First-principles data

Formula, System, Theory, Remark, Result
amorphous InGaZnO4 of low density (4.75 g/cm³), "Zn atom (neighbours O at 1.89, 1.91 and 1.93 Å; nearest metal In at 3.22 Å; 3.29 Å from the defect) at interstitial H (charge +1; as a hydroxyl; nearest metals Zn at 2.4 Å, Ga at 2.5 Å, Zn at 2.7 Å, Zn at 3.3 Å and Zn at 3.3 Å)", LAK ΔSCF on r2SCAN geometries, "not checked against measurements; a learned potential made the glass; includes a lasting rearrangement of the glass; without the cell's charged background, about 0.2 eV higher per unit of positive charge", core-level Zn 2p binding-energy shift (relative to its element's mean in the defect-free film) 0.30 eV
cyclo[CH₂CH₂CH₂CH₂CH]* → cyclo[CH₂CH₂CH₂CHCH]* + H* on Al/Rh-terminated RhAl(110), -, harmonic transition-state theory on optB88-vdW//rev-vdW-DF2, the same calculation in rev-vdW-DF2 missed its lab check on barriers, "log10 of the forward rate constant in s⁻¹ (200 °C) 9.0; log10 of the forward rate constant in s⁻¹ (300 °C) 9.7; log10 of the forward rate constant in s⁻¹ (400 °C) 10.2; log10 of the backward rate constant in s⁻¹ (300 °C, per site at unit coverages) 4.0"
otherwise clean Ge(001) 2×1 surface with one substitutional As atom dimerised with the first atom, "reaction H* + H* → H2(g) (recombinative desorption) at neighbouring atoms of two dimers in one row (Ge-H and Ge-H), 2.56 nm² cell", r2SCAN+rVV10, this method missed its lab check on barriers, activation barrier 1.63 eV; reverse barrier (from the adsorbed products) 0.37 eV
amorphous Al₂O₃ surface at a coverage of 7.2 OH per nm², "surface Al atom (bonded to 5 O, and to O of the adsorbate; 1.8 Å below the adsorbate-free surface's top heavy atom) beside intact adsorbed Hf(OMe)4, coverage 0.90 per nm²", r2SCAN ΔSCF on r2SCAN+rVV10 geometries, "its lab check passed, but had no case like this; one small patch, and a learned potential made the glass; the surface is metastable, as it has a lower form; partly dissociated, with a bond stretched by over 18%; a bond of the surface opens", core-level Al 2p3/2 binding-energy shift (relative to the substrate's own line) 0.54 eV; initial-state part of the Al 2p3/2 shift (relative to the substrate's own line) 0.50 eV; final-state (screening) part of the Al 2p3/2 shift (relative to the substrate's own line) 0.04 eV
"HfO₂(001) (monoclinic phase, bare surface)", "etch step *HfBr + HBr(g) → *HfBr-Br + H (on 1 O) (HBr splitting its H-Br bond; once the site has reacted with 1 HBr), 1.06 nm² cell", r2SCAN+rVV10, "the surface is metastable, as it has a lower form", zero-point correction to the adsorption energy before reaction 0.05 eV; zero-point correction to the reaction energy (from the separated reactants to the product) 0.17 eV
amorphous In-Ga-Zn-O (In:Ga:Zn = 1:1:2), "O atom (bonded to 2 In, 1 Ga and 1 Zn at 2.01 to 2.37 Å), defect-free, quenched sample 3", r²SCAN, such values missed their lab check; a learned potential made the glass, quadrupole coupling C_Q of ¹⁷O 3.90 MHz; field-gradient asymmetry η 0.72
interstitial H in amorphous In-Ga-Zn-O with an In:Ga:Zn atomic ratio of 2:1:2, mean over samples, DD-PBE0 + transition-state theory with r2SCAN prefactors, "a learned potential made the glass; the activation energy is too high, to judge by measurements", "log10 of the defect's diffusivity in cm²/s (at 100 °C, Fermi level at the conduction band minimum, with trapping at charge -1) -18.6; log10 of the defect's diffusivity in cm²/s (at 200 °C, Fermi level at the conduction band minimum, with trapping at charge -1) -14.9; log10 of the defect's diffusivity in cm²/s (at 300 °C, Fermi level at the conduction band minimum, with trapping at charge -1) -12.6; log10 of the defect's diffusivity in cm²/s (at 400 °C, Fermi level at the conduction band minimum, with trapping at charge -1) -10.9"
the reaction Co(acac)3(g) + 2 SiHCl3(g) + 13/2 H2(g) → CoSi2(s) + 2 CH2CO(g) + 5 C2H4(g) + CO(g) + 6 HCl(g) + 3 H2O(g), acac: acetylacetonate, ωB97M(2) with measured sublimation enthalpies and rev-vdW-DF2's formation energy of the solid, the same calculation in ωB97M-V missed its lab check, reaction enthalpy at 298 K 8.84 eV
33.3° [111] asymmetric tilt grain boundary (1̄ 7 6̄)/(2̄ 3 1̄) in fcc Rh, -, LAK + Landauer transport, the same calculation in r2SCAN missed its lab check, specific resistance 0.474 fΩ m²; mean electron reflection probability 52.5 %; Landauer conductance per area 1.108 ×10¹⁵ S/m²
(111) surface of iridium carrying 3.9 O per nm² on the terrace, "etch step *IrO2 + *O → IrO3(g) (the Ir is an adatom, and takes O from the terrace), 1.02 nm² cell", RPBE//r2SCAN+rVV10, not checked against measurements; a higher saddle may lie on the way; its electronic state is in doubt, activation barrier 1.02 eV; reverse barrier (from the adsorbed products) 0.22 eV
the reaction Cu(CH3CH(CH2)NC(CH3)NCH(CH3)CH3)* → Cu* + CH3CH(CH2)NC(CH3)NCH(CH3)CH3* on Al-terminated θ-CuAl2(001), -, r2SCAN+rVV10//rev-vdW-DF2, this method puts whole depositions too far uphill; the surface itself rearranges, reaction energy (each species adsorbed separately) -0.15 eV
"NH₂/NH-terminated amorphous Si₃N₄ (4.3 NH₂/nm², 4.3 NH/nm²)", "reaction N-H* + HfCp(OMe)3 → N-Hf(C5H5)(OMe)2* + MeOH (HfCp(OMe)3 = (cyclopentadienyl)trimethoxohafnium) at a full inhibitor layer of acetic acid (bound by AcOH + NH2* → C2H3O2* + NH3; 4.3 per nm²), less one molecule per cell,, 1.16 nm² cell", optB88-vdW//r2SCAN+rVV10, not checked against measurements; its edge-sharing tetrahedra may be unusually reactive; one patch of a glass that a learned potential made; the slab has a lower form, "transition-state energy (relative to the separated reactants) -0.18 eV; activation barrier (from the adsorbed state) 1.06 eV; shift of the transition-state energy by the inhibitor (inhibited less uninhibited surface, each at its best site) 0.45 eV; reaction energy (from the separated reactants to the adsorbed products) -0.28 eV; reaction energy (from the separated reactants to the separated products) -0.22 eV"
N(CH₃)₂ transfer from adsorbed Al(N(CH₃)₂)2F to the Al-terminated RuAl(100) surface to leave adsorbed Al(N(CH₃)₂)F, -, rev-vdW-DF2, this method puts whole depositions too far uphill, reaction energy (each species adsorbed separately) 1.06 eV
zinc-blende GeSi, "pair made of F in an interstitial position and a vacancy on the Ge sublattice, an ordered alloy, charge -1, spin 1, about Cs symmetry, nucleus: F with 1 Si at 1.63 Å, part of the defect, 2.84 Å from the atom with the most spin", PBEsol on HSE06 geometries, "rough, as it's sensitive to the k-mesh; in a test radical the isotropic part was over 25% off the all-electron value", isotropic ¹⁹F hyperfine coupling a -1.91 MHz; axial ¹⁹F hyperfine coupling b (A∥ = a + 2b) -3.20 MHz
the aqueous cleavage of the Ge-H bond of GeH2(SiH3)-H (a cluster model of SiGe) by water, "3 further explicit waters, in pure water, direct path with no adduct", DLPNO-CCSD(T)/CBS//B3LYP-D4 plus ωB97M-V/SMD solvation, this method missed its lab check, "Gibbs energy of the reactant complex relative to the separated reactants (25 °C) 24.0 kJ/mol; Gibbs energy of the transition state relative to the separated reactants (Ge-O forms, Ge-H breaks and 4 H transfers, 25 °C) 210.8 kJ/mol; Gibbs energy of the product complex relative to the separated reactants (25 °C) 27.8 kJ/mol"
Sn-doped tetragonal HfO₂ (P42/nmc) with 12.5% of the cation sites substituted, "stress-free, one quasi-random Hf28Sn4O64 cell", HSE06 on r2SCAN+rVV10 geometries, "the same calculation in r2SCAN+rVV10 missed its lab check; the tetragonal cell is distorted, and is tetragonal only on average", energy relative to the polar Pca21 phase 49.8 meV per formula unit
pristine (010) facet of Pnma NiSi (smallest lattice constant b), surface Si atom (bonded to 6 Ni and Si; 1.7 Å below the surface's top heavy atom; one of 8 alike), PBEsol ΔSCF on r2SCAN+rVV10 geometries, "its lab check passed, but had no case like this; the thin slab distorts; the surface is metastable, as it has a lower form", "core-level Si 2p3/2 binding energy (from the Fermi level, calibrated to one measured line) 99.53 eV; core-level Si 2p3/2 binding-energy shift (relative to the substrate's own line) -0.23 eV"
clean Ru(0001), "reaction Ru(tmm)(CO)3 → Ru(tmm)(CO)2* + CO* (Ru(tmm)(CO)3 = tricarbonyl(trimethylenemethane)ruthenium) at a full inhibitor layer of acetylacetone (enol) (bound by Hacac → C5H7O2* + ½ H2; 2.5 per nm²), 1.57 nm² cell", r2SCAN+rVV10, "not checked against measurements; the inhibitors move aside, over an unknown barrier", reaction energy (from the separated reactants to the adsorbed products) -2.52 eV
"AlN(0001), with three F for every four top Al atoms", surface N atom (bonded to 4 Al; 2.5 Å below the surface's top heavy atom; one of 5 alike), r2SCAN ΔSCF on r2SCAN+rVV10 geometries, "its lab check passed, but had no case like this; the slab has an unscreened polarization field", "core-level N 1s binding energy (from the vacuum level, calibrated to one measured line) 402.88 eV; final-state (screening) part of the N 1s shift (relative to the substrate's own line) 0.28 eV"
gaseous SiMe3(vinyl), name: vinyltrimethylsilane, binary-encounter-Bethe (BEB) theory on Hartree-Fock orbitals with an ωB97M-V threshold, not checked against measurements, total electron-impact ionization cross section at 10 eV 0.0448 Å²; total electron-impact ionization cross section at 12 eV 0.450 Å²; total electron-impact ionization cross section at 15 eV 1.88 Å²; total electron-impact ionization cross section at 20 eV 5.75 Å²; total electron-impact ionization cross section at 30 eV 11.3 Å²; total electron-impact ionization cross section at 50 eV 15.8 Å²
amorphous In-Ga-Zn-O (In:Ga:Zn = 1:4:1), "H atom (of a hydroxyl; nearest O at 0.970 and 2.42 Å; its O has In at 2.16 Å (which has 6 O), In at 2.45 Å (6 O)) at interstitial H (charge +1; as a hydroxyl; nearest metals In at 2.5 Å, In at 2.7 Å, Ga at 3.0 Å, In at 3.2 Å and In at 3.3 Å)", r²SCAN, "such values missed their lab check, which had only other elements; a learned potential made the glass", quadrupole coupling C_Q of ²H 0.289 MHz; field-gradient asymmetry η 0.08
gas-phase reaction Ti(OiPr)4 + HF → TiF(OiPr)3 + iPrOH, -, ωB97M-V//PBE0-D3(BJ), not checked against measurements; the reactants first form a complex; the barrier from the reactants' complex may be much higher, "activation enthalpy at 298 K (one step, from separated reactants) -26.1 kJ/mol; Gibbs energy of activation at 298 K and 1 bar (one step, from separated reactants) 20 kJ/mol; Gibbs energy of activation at 500 K and 1 bar (one step, from separated reactants) 52 kJ/mol; Gibbs energy of activation at 700 K and 1 bar (one step, from separated reactants) 83 kJ/mol"
"CH₂CH* → CH₂C* + H* step on the Si-terminated RhSi(011) slab (MnP prototype, axes b < a < c)", -, optB88-vdW//rev-vdW-DF2, the same calculation in rev-vdW-DF2 missed its lab check, activation barrier from the adsorbed reactant 1.38 eV
single gas-phase pair of neutral Li and N atoms, "lowest electronic state found, head-on collision, by centre-of-mass energy", scalar-relativistic Hartree-Fock, not checked against measurements, distance of closest approach (at 1 eV) 1.413 Å; distance of closest approach (at 3 eV) 1.237 Å; distance of closest approach (at 10 eV) 0.978 Å; distance of closest approach (at 30 eV) 0.658 Å; distance of closest approach (at 100 eV) 0.4252 Å; distance of closest approach (at 300 eV) 0.2755 Å